Calculations on a Fe atom occupying a Te lattice site in rhombohedral TeSe2 (space group R-3m) with r2SCAN+rVV10 with HSE06 band edges (remark: further charges may be stable) yield a (+/-) CTL above the VBM of 0.12 eV and a (+/-) CTL below the CBM of 0.28 eV.
With HSE06, we obtain for a Sc atom occupying a Ca lattice site in PbCl2-type CaF2 a (+/0) CTL above the VBM of 7.83 eV, a (+/0) CTL below the CBM of 2.19 eV, a (0/-) CTL above the VBM of 9.60 eV and a (0/-) CTL below the CBM of 0.42 eV.
With DD-RSH-CAM, we obtain for V vacancy in Ca2VO4Cl (space group Pbcm) (remark: further charges may be stable) a (2+/+) CTL above the VBM of 1.71 eV, a (2+/+) CTL below the CBM of 5.09 eV, a (+/0) CTL above the VBM of 3.09 eV, a (+/0) CTL below the CBM of 3.71 eV, a (0/-) CTL above the VBM of 4.25 eV and a (0/-) CTL below the CBM of 2.55 eV.
Calculations on a Ba atom occupying a K lattice site in tetragonal K2MgH4 (space group I4/mmm) with r2SCAN with HSE06 band edges yield a (+/0) CTL above the VBM of 4.06 eV and a (+/0) CTL below the CBM of 0.45 eV.
With HSE06, we obtain for a Br atom occupying a S lattice site in monoclinic TlSbP2S6 (space group P21) (2a site at (0.33, 0.42, 0.0)) a (+/-) CTL above the VBM of 1.56 eV and a (+/-) CTL below the CBM of 1.08 eV.
Calculations on the Ag vacancy in tetragonal Ag2InGaTe4 (space group I-4) (2a site at (0, 0, 0)) with r2SCAN+rVV10 with HSE06 band edges yield a (0/-) CTL above the VBM of 0.04 eV and a (0/-) CTL below the CBM of 1.09 eV.
With r2SCAN with HSE06 band edges, we obtain for a H interstitial in monoclinic BaW2TeO9 (space group P21) a (+/0) CTL above the VBM of 3.40 eV, a (+/0) CTL below the CBM of 1.21 eV, a (0/-) CTL above the VBM of 3.72 eV and a (0/-) CTL below the CBM of 0.89 eV.
With HSE06, we obtain for an In–Si defect pair (In_{Si}–Si_{i}) in diamond cubic Si (remark: at or just beyond a band edge in HSE06) a (0/-) CTL above the VBM of 1.20 eV and a (0/-) CTL below the CBM of -0.06 eV.
With HSE06, we obtain for an As interstitial in A-La2O3 a (5+/3+) CTL above the VBM of 1.21 eV, a (5+/3+) CTL below the CBM of 4.07 eV, a (3+/-) CTL above the VBM of 2.92 eV, a (3+/-) CTL below the CBM of 2.36 eV, a (-/3-) CTL above the VBM of 3.63 eV and a (-/3-) CTL below the CBM of 1.65 eV.
With r2SCAN+rVV10 with HSE06 band edges, we obtain for a Li atom occupying a Sr lattice site in orthorhombic SrCaMgSbAs (space group Cmc21) a (0/-) CTL above the VBM of 0.05 eV and a (0/-) CTL below the CBM of 1.51 eV.
Calculations on V on Ta's site in Ta2O3(TeO3)2 (space group P21/c) (site 4e at 0.37 0.0 0.6) with DD-RSH-CAM (remark: further charges may be stable) yield a (2-/4-) CTL above the VBM of 5.42 eV and a (2-/4-) CTL below the CBM of 0.43 eV.
With r2SCAN with HSE06 band edges, we obtain for V vacancy in zircon-type LuVO4 (space group I41/amd) (remark: further charges may be stable) a (4-/5-) CTL above the VBM of 4.01 eV and a (4-/5-) CTL below the CBM of 0.47 eV.
With r2SCAN+rVV10 with HSE06 band edges, we obtain for a Nb atom occupying a W lattice site in monoclinic WO(P2O7) (space group C2/m) (remark: further charges may be stable) a (0/-) CTL above the VBM of 1.61 eV and a (0/-) CTL below the CBM of 1.98 eV.
Calculations on a P atom occupying a Ge lattice site in hexagonal Ca3Ge4 (space group P63/m) (Wyckoff 2d, x = 2/3, y = 1/3, z = 0.25) with r2SCAN with HSE06 band edges yield a (+/0) CTL above the VBM of 0.55 eV and a (+/0) CTL below the CBM of 0.15 eV.
Calculations on a Cl atom occupying a S lattice site in tetragonal Nd10S19 (space group P42/n) (2a site at (0.25, 0.25, 0.25)) with r2SCAN with HSE06 band edges (remark: 4f levels left out) yield a (+/0) CTL above the VBM of 1.17 eV and a (+/0) CTL below the CBM of 0.02 eV.
With r2SCAN with HSE06 band edges, we obtain for a native F interstitial in orthorhombic MgGaF5 (space group C2221) a (+/0) CTL above the VBM of 1.75 eV, a (+/0) CTL below the CBM of 6.59 eV, a (0/-) CTL above the VBM of 3.19 eV and a (0/-) CTL below the CBM of 5.15 eV.
With r2SCAN with HSE06 band edges, we obtain for an Al atom occupying a Si lattice site in orthorhombic LiSi2N3 (space group Cmc21) (remark: further charges may be stable) a (0/-) CTL above the VBM of 1.29 eV and a (0/-) CTL below the CBM of 5.21 eV.
With r2SCAN with HSE06 band edges, we obtain for a native Zn interstitial in ilmenite-type ZnGeO3 (remark: further charges may be stable) a (2+/+) CTL above the VBM of 4.35 eV, a (2+/+) CTL below the CBM of 0.07 eV, a (+/0) CTL above the VBM of 4.40 eV and a (+/0) CTL below the CBM of 0.02 eV.
Calculations on interstitial H in Bi6TeO12 (space group R-3) with r2SCAN+rVV10 with HSE06 band edges (remark: further charges may be stable) yield a (+/-) CTL above the VBM of 2.36 eV and a (+/-) CTL below the CBM of 1.17 eV.
With r2SCAN with HSE06 band edges, we obtain for a La atom occupying a Ca lattice site in monoclinic CaGe4O9 (space group C2) a (+/-) CTL above the VBM of 4.46 eV and a (+/-) CTL below the CBM of 0.71 eV.
With r2SCAN, we obtain for a Lu–Sr defect pair (Lu_{Hf}–Sr_{Hf}) in m-HfO2 (remark: the host may rearrange around Lu_Hf–Sr_Hf(0); the host may rearrange around Lu_Hf–Sr_Hf(-1)) a (0/-) CTL above the VBM of 0.15 eV.
Calculations on Mo on the Te site in 3R-MoTe2 (space group R3m) (3a site at (0, 0, 0.42)) with HSE06 yield a (2+/+) CTL above the VBM of 0.11 eV, a (2+/+) CTL below the CBM of 1.14 eV, a (+/0) CTL above the VBM of 0.29 eV, a (+/0) CTL below the CBM of 0.96 eV, a (0/-) CTL above the VBM of 0.67 eV and a (0/-) CTL below the CBM of 0.58 eV.
Calculations on Ga on Zr's site next to interstitial F in monoclinic ZrO2 (space group P21/c) with r2SCAN yield a (0/2-) CTL above the VBM of 1.23 eV.
With r2SCAN+rVV10 with HSE06 band edges, we obtain for a Br atom occupying a Se lattice site in 1T-ZrSe2 (remark: further charges may be stable) a (+/0) CTL above the VBM of 0.96 eV and a (+/0) CTL below the CBM of 0.01 eV.